Calculated properties

- SrNiPdBi2 [P21/m]: r2SCAN+rVV10 (remark: with spin-orbit coupling) energy relative to competing phases 67 meV per atom
- Cu2HgGeTe2S2 [C2]: r2SCAN meta-GGA (remark: with spin-orbit coupling) energy relative to competing phases 61 meV per atom
- KSn4Se8 [R-3m]: r2SCAN+rVV10 (remark: with spin-orbit coupling) energy relative to competing phases 31 meV per atom
- Sr2Bi2O2S3 [C2/m]: r2SCAN+rVV10 (remark: with spin-orbit coupling) energy relative to competing phases 47 meV per atom
- AgCuZnSnTe4 [I-4]: r2SCAN meta-GGA energy relative to competing phases 5 meV per atom
- Pt3Bi2S2 [I213]: r2SCAN+rVV10 (remark: with spin-orbit coupling) energy relative to competing phases 69 meV per atom
- LiTlZnSe2 [P3m1]: r2SCAN meta-GGA (remark: with spin-orbit coupling) energy relative to competing phases 33 meV per atom
- PtSbSe [P2_13]: r2SCAN meta-GGA (remark: with spin-orbit coupling) energy relative to competing phases 35 meV per atom
- Hf5Bi4 [P63/mcm]: r2SCAN+rVV10 (remark: with spin-orbit coupling) energy relative to competing phases 139 meV per atom
- PtSbS [P2_13]: r2SCAN meta-GGA (remark: with spin-orbit coupling) energy relative to competing phases 34 meV per atom
- BiInO3 [Pna21]: r2SCANh (remark: with spin-orbit coupling) energy relative to competing phases 42 meV per atom
- Mg3IrO6 [R-3]: r2SCAN meta-GGA (remark: with spin-orbit coupling) energy relative to competing phases 32 meV per atom
- Li2HgGeO4 [I-42m]: r2SCAN+rVV10 (remark: with spin-orbit coupling) energy relative to competing phases 41 meV per atom